DFT results

Calculations on Cd substituting for In (site 3 of 3) in In3GaSe4 (P-1) (1 in 12) with vdW-DF-C09 (remark: doubtful: a missing or small moment may come from starting with too little spin, or none) yield a net magnetic moment of the simulation cell (spin only) of 0.000 μB and a maximum local spin moment of 0.000 μB.
With r²SCAN, we obtain for Sn_Bi in gadolinium bismuth oxide GdBiO₄ (C2/c) (site fraction 1/4) a net magnetic moment of the simulation cell (spin only) of 27 μB and a maximum local spin moment of 6.921 μB.
With B3LYP, we obtain for neutral Va_I (site 3 of 4) in TeI₄ (P-1) (30-atom supercell) a net magnetic moment of the simulation cell (spin only) of 1 μB and a maximum local spin moment of 0.337 μB.
Calculations on neutral Va_Sn (site 1 of 3) in cadmium tin oxide CdSnO₂ (P1) (24-atom supercell) with PBEsol+D3 (remark: doubtful) yield a net magnetic moment of the simulation cell (spin only) of 0.368 μB and a maximum local spin moment of 0.077 μB.
With GGA-PBEsol, we obtain for S_Cl in a sheet of CoO₈Cl₂ (site fraction 1/6) a net magnetic moment of the simulation cell (spin only) of 10 μB and a maximum local spin moment of 2.625 μB.
Calculations on Ag_Ge in scheelite-type ZrGeO₄ (site fraction 1/4) with TASK yield a net magnetic moment of the simulation cell (spin only) of 0.999 μB and a maximum local spin moment of 0.279 μB.
With HSE, we obtain for Sn_Al (site 4 of 5) in InAl₅As₄Sb₂ (P3m1) (site fraction 1/20) (remark: doubtful) a net magnetic moment of the simulation cell (spin only) of 0.000 μB and a maximum local spin moment of 0.000 μB.
With r²SCAN, we obtain for a neutral Hg-on-Te antisite (site 3 of 3) in Hg7STe6 (I-4m2) (28-atom cell) (remark: doubtful: the moment doesn't fit the electron count, so bands are partly filled on this k-mesh) a net magnetic moment of the simulation cell (spin only) of 0.815 μB and a maximum local spin moment of 0.053 μB.
Calculations on S substituting for N in ThCdNAs (R-3m) (1 in 8) with r2SCAN+D4 yield a net magnetic moment of the simulation cell (spin only) of 1 μB and a maximum local spin moment of 0.061 μB.
With r2SCAN+rVV10, we obtain for Sn_P (3-fold site) in barium phosphide BaP₃ (C2/m) (site fraction 1/24) (remark: doubtful: the moment doesn't fit the electron count, so bands are partly filled on this k-mesh) a net magnetic moment of the simulation cell (spin only) of 0.778 μB and a maximum local spin moment of 0.064 μB.
With GGA-PBEsol, we obtain for a neutral Cl interstitial in CsLiTeCl6 (P312) (27-atom cell) (remark: doubtful: the cell, or its vacuum, may be too small for this result) a net magnetic moment of the simulation cell (spin only) of 0.333 μB and a maximum local spin moment of 0.157 μB.
Calculations on As_Se (site 1 of 2) in a sheet of In₂SSe₂ (site fraction 1/8) with DFT-LDA yield a net magnetic moment of the simulation cell (spin only) of 1 μB and a maximum local spin moment of 0.292 μB.
Calculations on Nb_Cd in cadmium arsenide CdAs₂ (I4₁22) (site fraction 1/8) with r²SCAN yield a net magnetic moment of the simulation cell (spin only) of 1.003 μB and a maximum local spin moment of 0.769 μB.
Calculations on neutral Va_Sb (site 3 of 3) in GaAl₅As₃Sb₃ (Pm) (24-atom supercell) with r²SCAN (remark: doubtful) yield a net magnetic moment of the simulation cell (spin only) of 0.334 μB and a maximum local spin moment of 0.050 μB.
With PBEsol+D3(BJ), we obtain for In₃Si₃PTe₈ (P1) (middle impurity pair) (remark: doubtful) a net magnetic moment of the simulation cell (spin only) of 0.444 μB and a maximum local spin moment of 0.025 μB.
With r²SCAN, we obtain for Ge substituting for P (site 4 of 5) in In5GaP5As (P3m1) (1 in 20) (remark: doubtful: the moment doesn't fit the electron count, so bands are partly filled on this k-mesh) a net magnetic moment of the simulation cell (spin only) of 0.556 μB and a maximum local spin moment of 0.118 μB.
With r2SCAN+D4, we obtain for neutral As_In (site 4 of 4) in In₆PAs₅ (R3) (48-atom supercell) a net magnetic moment of the simulation cell (spin only) of 0.000 μB and a maximum local spin moment of 0.000 μB.
Calculations on neutral Va_F (next to 1 Cr and 1 Mn) in chromium manganese zinc fluoride Cr₂MnZnF₈ (C2/m) (24-atom supercell) with r2SCAN+rVV10 (remark: not the ground state) yield a net magnetic moment of the simulation cell (spin only) of 25 μB and a maximum local spin moment of 4.371 μB.
With PBEsol+SOC, we obtain for Co substituting for Au in Ba2AuInO4 (P4/mmm) (1 in 4) a net magnetic moment of the simulation cell (spin only) of 2 μB, a maximum local spin moment of 1.789 μB and a max. abs. orbital moment on a single atom of 0.030 μB.
With r2SCAN+D3(BJ)-ATM, we obtain for Re_Zn in stannite Cu₂ZnGeS₄ (I-42m) (site fraction 1/5) (remark: doubtful: the moment doesn't fit the electron count, so bands are partly filled on this k-mesh) a net magnetic moment of the simulation cell (spin only) of 0.625 μB and a maximum local spin moment of 0.103 μB.
With r2SCAN+rVV10, we obtain for neutral Va_Cd (site 3 of 4) in Cd₄ZnSeTe₄ (Cm) (30-atom supercell) (remark: doubtful: the moment doesn't fit the electron count, so bands are partly filled on this k-mesh) a net magnetic moment of the simulation cell (spin only) of 0.778 μB and a maximum local spin moment of 0.117 μB.
Calculations on neutral Va_Ag in potassium silver oxide KAgO₂ (Pmmm) (32-atom supercell) with GGA-PBEsol yield a net magnetic moment of the simulation cell (spin only) of 3 μB and a maximum local spin moment of 0.388 μB.
Calculations on Cl_Ge in cubic antiperovskite Ca₃GeO (Pm-3m) (site fraction 1/8) with r²SCAN (remark: doubtful: the moment doesn't fit the electron count, so bands are partly filled on this k-mesh) yield a net magnetic moment of the simulation cell (spin only) of 0.750 μB and a maximum local spin moment of 0.044 μB.
Calculations on neutral Va_Ca in a sheet of CaPS₃ (40-atom supercell) with DFT-LDA yield a net magnetic moment of the simulation cell (spin only) of 2 μB and a maximum local spin moment of 0.337 μB.
Calculations on neutral Fᵢ in Mg₃Zn₅S₅Se₃ (P3m1) (48-atom supercell) with r²SCAN (remark: doubtful: the moment doesn't fit the electron count, so bands are partly filled on this k-mesh) yield a net magnetic moment of the simulation cell (spin only) of 0.708 μB and a maximum local spin moment of 0.147 μB.
With vdW-DF-cx+U+SOC, we obtain for Ti substituting for Ta (5-fold site) in KTaO3 (C2/m) (25% Ti) a net magnetic moment of the simulation cell (spin only) of 0.999 μB, a maximum local spin moment of 0.261 μB and a max. abs. orbital moment on a single atom of 0.002 μB.
With GGA-PBEsol, we obtain for neutral Va_As (site 4 of 6) in InAl₃PAs₃ (P3m1) (48-atom supercell) (remark: doubtful) a net magnetic moment of the simulation cell (spin only) of 0.333 μB and a maximum local spin moment of 0.035 μB.
With r2SCAN+rVV10, we obtain for a neutral S vacancy in Sc2MnS4 (Fd-3m) (28-atom cell) (remark: not the ground state; doubtful: the moment doesn't fit the electron count, so bands are partly filled on this k-mesh) a net magnetic moment of the simulation cell (spin only) of 18.36 μB and a maximum local spin moment of 4.337 μB.
With DFT-LDA, we obtain for P_O (3-fold site) in yttrium scandium aluminum oxide Y₂ScAlO₆ (C2/m) (site fraction 1/36) a net magnetic moment of the simulation cell (spin only) of 1 μB and a maximum local spin moment of 0.688 μB.
Calculations on neutral Mgᵢ in MgFe₂P₂O₈ (P1) (26-atom supercell) with GGA-PBEsol yield a net magnetic moment of the simulation cell (spin only) of 14 μB and a maximum local spin moment of 3.090 μB.
With GGA-PBEsol, we obtain for Ag_Ni in Rh-Ni compound Rh₃Ni (Pm-3m) (site fraction 1/8) (remark: doubtful) a net magnetic moment of the simulation cell (spin only) of 14.49 μB.
With DFT-LDA, we obtain for As_S in Be₂SSe (I-42d) (site fraction 1/8) (remark: doubtful) a net magnetic moment of the simulation cell (spin only) of 0.333 μB and a maximum local spin moment of 0.074 μB.